First-principles data

Task: estimate the PBEsol ΔSCF on r2SCAN+rVV10 geometries result for a surface Mo atom (bonded to 10 Mo, and to C of the adsorbate; level with the adsorbate-free surface's top heavy atom) beside intact adsorbed Hf(NEt2)4 on uncovered (110) face of molybdenum (surface concentration Γ = 0.65 nm⁻²) (remark: its lab check passed, but had no case like this).
Answer: Mo 3d5/2 binding energy (referenced to the Fermi level, calibrated to one measured line) 227.65 eV and XPS chemical shift of Mo 3d5/2 from the substrate component -0.25 eV